Computed values

Task: estimate the PBEsol result for Cs4FI3 (Pm-3m, #221).
Answer: modulus of rigidity (Hill average) 5.01 GPa, polycrystalline Young's modulus (Hill) 13.01 GPa, highest Γ-point phonon frequency of the simulation cell 81.38 1/cm, VRH Poisson's ratio 0.300, longitudinal sound velocity v_l (polycrystalline) 2.159 km s⁻¹ and speed of sound (shear waves, polycrystal) 1.155 km s⁻¹

Task: estimate the PET-OMat-S (machine-learned potential) result for SiTaTi (I4/mmm, #139).
Answer: modulus of rigidity (Hill average) 89.78 GPa, polycrystalline Young's modulus (Hill) 228.6 GPa, C11 242.3 GPa, C12 144.9 GPa, C13 102.9 GPa and C33 329.2 GPa

Q: What does PBEsol give for Al4NPAs2 (Amm2)?
A: The modulus of rigidity (Hill average) is 41.60 GPa, the polycrystalline Young's modulus (Hill) is 107.8 GPa, the VRH Poisson's ratio is 0.296, the empirically estimated Vickers hardness is 6.281 GPa, the longitudinal sound velocity v_l (polycrystalline) is 6.500 km s⁻¹ and the speed of sound (shear waves, polycrystal) is 3.500 km s⁻¹.

Task: estimate the PET-OMat-S (machine-learned potential) result for HfSn8Ti3 (P422, #89).
Answer: modulus of rigidity (Hill average) 28.56 GPa, polycrystalline Young's modulus (Hill) 73.83 GPa, highest Γ-point phonon frequency of the simulation cell 242.2 1/cm, VRH Poisson's ratio 0.292, longitudinal sound velocity v_l (polycrystalline) 3.599 km s⁻¹ and speed of sound (shear waves, polycrystal) 1.950 km s⁻¹

Task: estimate the PET-OMat-S (machine-learned potential) result for Ca4Cd4GeSi3 (I4mm, #107).
Answer: modulus of rigidity (Hill average) 29.26 GPa, polycrystalline Young's modulus (Hill) 73.08 GPa, highest Γ-point phonon frequency of the simulation cell 236.6 1/cm, mixing enthalpy with respect to P4/nmm CaCdGe and P4/nmm CaCdSi 1.100 meV per atom, VRH Poisson's ratio 0.249 and longitudinal sound velocity v_l (polycrystalline) 4.429 km s⁻¹

Task: estimate the PBEsol result for zircon-type scandium vanadate (I4_1/amd, #141).
Answer: modulus of rigidity (Hill average) 47.08 GPa, polycrystalline Young's modulus (Hill) 128.7 GPa, C11 271.1 GPa, C12 85.77 GPa, C13 109.2 GPa and C33 308.3 GPa

Q: What does PET-OMat-S+D3(BJ) (machine-learned potential) give for AlAuS2 (Pccm, #49)?
A: The modulus of rigidity (Hill average) is 16.46 GPa, the polycrystalline Young's modulus (Hill) is 41.40 GPa and the VRH Poisson's ratio is 0.258.

Q: What does PET-MAD-S 1.6 (machine-learned potential) give for GaAlB2N4 (R3m)?
A: The modulus of rigidity (Hill average) is 144.0 GPa, the polycrystalline Young's modulus (Hill) is 365.1 GPa, the C11 is 425.8 GPa, the C12 is 192.5 GPa, the C13 is 109.2 GPa and the C33 is 705.8 GPa.

Q: What does PET-OMat-S (machine-learned potential) give for SrAu2GeS2Se2 (C2)?
A: The modulus of rigidity (Hill average) is 8.82 GPa, the polycrystalline Young's modulus (Hill) is 23.28 GPa, the VRH Poisson's ratio is 0.320, the longitudinal sound velocity v_l (polycrystalline) is 2.368 km s⁻¹, the speed of sound (shear waves, polycrystal) is 1.219 km s⁻¹ and the Debye temperature Θ_D from the average sound velocity is 135.2 K.

Task: estimate the PET-OMAD-S (machine-learned potential) result for AgPtZn6 (P-6m2, #187).
Answer: modulus of rigidity (Hill average) 39.48 GPa, polycrystalline Young's modulus (Hill) 107.3 GPa, C11 181.1 GPa, C12 116.1 GPa, C13 88.86 GPa and C33 194.7 GPa

Q: What does PET-OMat-S (machine-learned potential) give for CsLaSeTe (R3m, #160)?
A: The modulus of rigidity (Hill average) is 14.92 GPa, the polycrystalline Young's modulus (Hill) is 37.75 GPa, the C11 is 48.89 GPa, the C12 is 15.65 GPa, the C13 is 16.70 GPa and the C33 is 44.90 GPa.

Q: What does PBEsol give for cesium zirconium bromide (P-3m1, #164)?
A: The modulus of rigidity (Hill average) is 5.65 GPa, the polycrystalline Young's modulus (Hill) is 14.59 GPa, the C11 is 27.09 GPa, the C12 is 9.16 GPa, the C13 is 4.41 GPa and the C33 is 18.36 GPa.

Q: What does PBEsol give for BiLaO6Pt (P312, #149)?
A: The modulus of rigidity (Hill average) is 48.01 GPa, the polycrystalline Young's modulus (Hill) is 128.5 GPa, the C11 is 223.8 GPa, the C12 is 122.7 GPa and the C13 is 101.3 GPa.

Q: What does PET-OMAD-S (machine-learned potential) give for CaHMgSb (P4/nmm, #129)?
A: The modulus of rigidity (Hill average) is 22.63 GPa, the polycrystalline Young's modulus (Hill) is 56.89 GPa, the C11 is 72.46 GPa, the C12 is 25.27 GPa, the C13 is 26.68 GPa and the C33 is 52.52 GPa.

Q: What does LDA give for As4In5Sb (R3m, #160)?
A: The modulus of rigidity (Hill average) is 25.47 GPa, the polycrystalline Young's modulus (Hill) is 66.36 GPa, the C11 is 94.35 GPa, the C12 is 40.01 GPa, the C13 is 33.33 GPa and the C33 is 102.3 GPa.

Task: estimate the SevenNet-l3i5+D3(BJ) (machine-learned potential) result for CsAgO2 (Pmmm).
Answer: modulus of rigidity (Hill average) 20.78 GPa, polycrystalline Young's modulus (Hill) 54.14 GPa, VRH Poisson's ratio 0.303, longitudinal sound velocity v_l (polycrystalline) 3.593 km s⁻¹, speed of sound (shear waves, polycrystal) 1.911 km s⁻¹ and Debye temperature Θ_D from the average sound velocity 234.6 K

Task: estimate the PET-OMat-S (machine-learned potential) result for BGaNSb (P3m1, #156).
Answer: modulus of rigidity (Hill average) 57.19 GPa, polycrystalline Young's modulus (Hill) 142.9 GPa, C11 181.7 GPa, C12 60.88 GPa, C13 28.93 GPa and C33 258.6 GPa

Task: estimate the MACE-MPA-0 (machine-learned potential) result for CdHg2BeTe4 (I-4).
Answer: modulus of rigidity (Hill average) 15.19 GPa, polycrystalline Young's modulus (Hill) 40.22 GPa, C11 49.97 GPa, C12 31.19 GPa, C13 32.41 GPa and C33 50.09 GPa

Q: What does PET-MAD-S 1.6+D3(BJ) (machine-learned potential) give for AsBa4ISe2 (P2/m, #10)?
A: The modulus of rigidity (Hill average) is 19.40 GPa, the polycrystalline Young's modulus (Hill) is 49.12 GPa, the VRH Poisson's ratio is 0.266, the longitudinal sound velocity v_l (polycrystalline) is 3.500 km s⁻¹, the speed of sound (shear waves, polycrystal) is 1.975 km s⁻¹ and the Debye temperature Θ_D from the average sound velocity is 194.6 K.

Task: estimate the PET-OMat-S (machine-learned potential) result for AlN5Sc4 (I4/m, #87).
Answer: modulus of rigidity (Hill average) 146.3 GPa, polycrystalline Young's modulus (Hill) 353.2 GPa, C11 383.2 GPa, C12 111.6 GPa, C13 113.4 GPa and C33 364.4 GPa

Q: What does PET-OMat-S (machine-learned potential) give for Co4La3LuSi4 (I4mm, #107)?
A: The modulus of rigidity (Hill average) is 49.04 GPa, the polycrystalline Young's modulus (Hill) is 114.0 GPa, the highest Γ-point phonon frequency of the simulation cell is 380.2 1/cm, the VRH Poisson's ratio is 0.162, the longitudinal sound velocity v_l (polycrystalline) is 4.351 km s⁻¹ and the speed of sound (shear waves, polycrystal) is 2.763 km s⁻¹.

Q: What does PBEsol give for CaINSr (P6_3mc, #186)?
A: The modulus of rigidity (Hill average) is 30.94 GPa, the polycrystalline Young's modulus (Hill) is 77.22 GPa, the C11 is 99.20 GPa, the C12 is 35.32 GPa and the C13 is 24.75 GPa.

Task: estimate the PET-MAD-S 1.6 (machine-learned potential) result for AuGa3Mg3Pt2 (P-62m, #189) (remark: doubtful: it relaxed to a cell whose proportions differ from the given one's by over 8%).
Answer: modulus of rigidity (Hill average) 21.69 GPa, polycrystalline Young's modulus (Hill) 60.22 GPa, C11 108.3 GPa, C12 82.64 GPa, C13 78.42 GPa and C33 112.7 GPa

Q: What does LDA give for Ge2SeTe (R3m, #160)?
A: The modulus of rigidity (Hill average) is 17.23 GPa, the polycrystalline Young's modulus (Hill) is 45.07 GPa, the C11 is 84.19 GPa, the C12 is 32.82 GPa, the C13 is 22.94 GPa and the C33 is 46.01 GPa.

Q: What does LDA give for InKS (P2_1/m, #11) (remark: doubtful: it relaxed to a cell whose proportions differ from the given one's by over 8%)?
A: The modulus of rigidity (Hill average) is 15.31 GPa, the polycrystalline Young's modulus (Hill) is 37.55 GPa, the VRH Poisson's ratio is 0.227, the longitudinal sound velocity v_l (polycrystalline) is 3.367 km s⁻¹ and the speed of sound (shear waves, polycrystal) is 2.002 km s⁻¹.

Task: estimate the PET-MAD-S 1.6+D3(BJ) (machine-learned potential) result for AsAuBa2 (R-3m, #166).
Answer: modulus of rigidity (Hill average) 17.90 GPa, polycrystalline Young's modulus (Hill) 44.71 GPa, C11 57.26 GPa, C12 17.25 GPa, C13 20.65 GPa and C33 38.70 GPa

Q: What does PBEsol give for Sc4Te5Se (C2)?
A: The modulus of rigidity (Hill average) is 24.93 GPa, the polycrystalline Young's modulus (Hill) is 64.91 GPa, the highest Γ-point phonon frequency of the simulation cell is 272.5 1/cm, the mixing enthalpy with respect to R-3c Sc2Se3 and R-3c Sc2Te3 is 11.83 meV per atom, the VRH Poisson's ratio is 0.302 and the longitudinal sound velocity v_l (polycrystalline) is 4.080 km s⁻¹.

Q: What does LDA give for AlIn2N4Sc (Cmmm, #65)?
A: The modulus of rigidity (Hill average) is 123.7 GPa, the polycrystalline Young's modulus (Hill) is 311.6 GPa, the VRH Poisson's ratio is 0.260, the longitudinal sound velocity v_l (polycrystalline) is 7.520 km s⁻¹ and the speed of sound (shear waves, polycrystal) is 4.284 km s⁻¹.

Task: estimate the PET-MAD-S 1.6 (machine-learned potential) result for Ba2Zn4AlGaIn2 (Amm2).
Answer: modulus of rigidity (Hill average) 14.88 GPa, polycrystalline Young's modulus (Hill) 40.17 GPa, VRH Poisson's ratio 0.350, longitudinal sound velocity v_l (polycrystalline) 3.276 km s⁻¹, speed of sound (shear waves, polycrystal) 1.573 km s⁻¹ and Debye temperature Θ_D from the average sound velocity 183.0 K

Task: estimate the MACE-MPA-0 (machine-learned potential) result for InSc2Zn (Pmmm, #47).
Answer: modulus of rigidity (Hill average) 36.41 GPa, polycrystalline Young's modulus (Hill) 91.30 GPa, VRH Poisson's ratio 0.254, longitudinal sound velocity v_l (polycrystalline) 4.521 km s⁻¹, speed of sound (shear waves, polycrystal) 2.597 km s⁻¹ and Debye temperature Θ_D from the average sound velocity 312.4 K

Q: What does PET-OMAD-S (machine-learned potential) give for BaGa4Pt3 (P4/mmm, #123)?
A: The modulus of rigidity (Hill average) is 20.55 GPa, the polycrystalline Young's modulus (Hill) is 57.49 GPa, the C11 is 140.7 GPa, the C12 is 64.41 GPa, the C13 is 81.18 GPa and the C33 is 115.3 GPa.

Task: estimate the rVV10 result for KH4WNS4 (I-4).
Answer: modulus of rigidity (Hill average) 3.11 GPa, polycrystalline Young's modulus (Hill) 8.72 GPa, C11 17.44 GPa, C12 13.71 GPa and C13 10.86 GPa